Simulation summary

orthorhombic indium(I) tetraiodoindate(III) [No. 52] was studied in r²SCAN's bands fitted to HSE06's (with spin-orbit coupling), where its input bandgap (HSE06+SOC) equals 2.06 eV.

Within r²SCAN's bands fitted to HSE06's (with spin-orbit coupling), cristobalite-type boron arsenate [No. 82] is found to have an input bandgap (HSE06+SOC) of 6.83 eV.

Within r²SCAN's bands fitted to HSE06's (with spin-orbit coupling), Pb2SnO4 [P42/mbc] is found to have an input bandgap (HSE06+SOC) of 3.09 eV.

orthorhombic MgSnAsP [No. 24] was studied in r²SCAN's bands fitted to HSE06's (with spin-orbit coupling), where its input bandgap (HSE06+SOC) equals 1.70 eV.

monoclinic dialuminum tritelluride [No. 9] was studied in r²SCAN's bands fitted to HSE06's (with spin-orbit coupling), where its input bandgap (HSE06+SOC) equals 2.01 eV.

monoclinic Cu2HgSiTe2S2 [No. 5] was studied in r²SCAN's bands fitted to HSE06's (with spin-orbit coupling), where its input bandgap (HSE06+SOC) equals 1.01 eV.

monoclinic K2TeSe3 [No. 14] was studied in r²SCAN's bands fitted to HSE06's (with spin-orbit coupling), where its input bandgap (HSE06+SOC) equals 2.46 eV.

tetragonal Ga4GeSb2Te [No. 82] (temperature: 900, bands: hse06, carriers: electrons, doping: 19) was studied in r²SCAN's bands fitted to HSE06's (with spin-orbit coupling), where its input bandgap (HSE06+SOC) equals 0.85 eV.

Within r²SCAN's bands fitted to HSE06's (with spin-orbit coupling), hexagonal Ba3SbBO3 [No. 194] is found to have an input bandgap (HSE06+SOC) of 2.29 eV.

Within r²SCAN's bands fitted to HSE06's (with spin-orbit coupling), trigonal Th2N2S [No. 164] is found to have an input bandgap (HSE06+SOC) of 2.32 eV.

tetragonal LiMg2InTe4 [No. 121] was studied in r²SCAN's bands fitted to HSE06's (with spin-orbit coupling), where its input bandgap (HSE06+SOC) equals 2.45 eV.

Within r²SCAN's bands fitted to HSE06's (with spin-orbit coupling), trigonal GaAlN2 [No. 156] is found to have an input bandgap (HSE06+SOC) of 4.20 eV.

ilmenite-type TiSnO3 [R-3] was studied in r²SCAN's bands fitted to HSE06's (with spin-orbit coupling), where its input bandgap (HSE06+SOC) equals 1.71 eV.

orthorhombic Zn4TeS3 [No. 31] was studied in r²SCAN's bands fitted to HSE06's (with spin-orbit coupling), where its input bandgap (HSE06+SOC) equals 2.82 eV.

BaTeS3 [Pnma] was studied in r²SCAN's bands fitted to HSE06's (with spin-orbit coupling), where its input bandgap (HSE06+SOC) equals 2.63 eV.

tetragonal K5AgI4 [No. 139] was studied in r²SCAN's bands fitted to HSE06's (with spin-orbit coupling), where its input bandgap (HSE06+SOC) equals 2.07 eV.

monoclinic BiScO4 [No. 13] was studied in r²SCAN's bands fitted to HSE06's (with spin-orbit coupling), where its input bandgap (HSE06+SOC) equals 2.67 eV.

Within r²SCAN's bands fitted to HSE06's (with spin-orbit coupling), tetragonal Sc2UO6 [No. 136] is found to have an input bandgap (HSE06+SOC) of 3.67 eV.

Within r²SCAN's bands fitted to HSE06's (with spin-orbit coupling), monoclinic Li2Sn2Se3 [No. 12] is found to have an input bandgap (HSE06+SOC) of 0.41 eV.

orthorhombic dipotassium tritelluride [No. 62] (temperature: 600, bands: hse06, carriers: electrons, doping: 19) was studied in r²SCAN's bands fitted to HSE06's (with spin-orbit coupling), where its input bandgap (HSE06+SOC) equals 1.22 eV.

cubic calcium polonide [No. 225] (temperature: 300, bands: hse06, carriers: holes, doping: 19) was studied in r²SCAN's bands fitted to HSE06's (with spin-orbit coupling), where its input bandgap (HSE06+SOC) equals 1.26 eV.

Within r²SCAN's bands fitted to HSE06's (with spin-orbit coupling), rhombohedral CsLaTe2 [No. 166] is found to have an input bandgap (HSE06+SOC) of 1.91 eV.

Y2SeS2 [Immm] was studied in r²SCAN's bands fitted to HSE06's (with spin-orbit coupling), where its input bandgap (HSE06+SOC) equals 2.57 eV.

Within r²SCAN's bands fitted to HSE06's (with spin-orbit coupling), orthorhombic Sn2SeS [No. 26] is found to have an input bandgap (HSE06+SOC) of 0.85 eV.

Cd4ZnSe5 [R3m] was studied in r²SCAN's bands fitted to HSE06's (with spin-orbit coupling), where its input bandgap (HSE06+SOC) equals 1.45 eV.

MgGeP2 [I-42d] was studied in r²SCAN's bands fitted to HSE06's (with spin-orbit coupling), where its input bandgap (HSE06+SOC) equals 2.10 eV.

Within r²SCAN's bands fitted to HSE06's (with spin-orbit coupling), tetragonal Al2BiP [No. 122] is found to have an input bandgap (HSE06+SOC) of 1.17 eV.

Cu2CdCl4 [I-42m] (temperature: 900, bands: hse06, carriers: electrons, doping: 19) was studied in r²SCAN's bands fitted to HSE06's (with spin-orbit coupling), where its input bandgap (HSE06+SOC) equals 2.49 eV.

orthorhombic CuGaSeS [No. 24] was studied in r²SCAN's bands fitted to HSE06's (with spin-orbit coupling), where its input bandgap (HSE06+SOC) equals 1.72 eV.

Within r²SCAN's bands fitted to HSE06's (with spin-orbit coupling), CdBeSe2 [I-42d] (temperature: 600, bands: hse06, carriers: electrons, doping: 19) is found to have an input bandgap (HSE06+SOC) of 2.65 eV.

monoclinic KCaBiCl6 [No. 4] (temperature: 900, bands: hse06, carriers: electrons, doping: 19) was studied in r²SCAN's bands fitted to HSE06's (with spin-orbit coupling), where its input bandgap (HSE06+SOC) equals 3.81 eV.

rock-salt cadmium monosulfide was studied in r²SCAN's bands fitted to HSE06's (with spin-orbit coupling), where its input bandgap (HSE06+SOC) equals 1.23 eV.